r2SCAN gives cubic Os7Er4Ge6 (space group Im-3m) a bulk modulus of 188 GPa.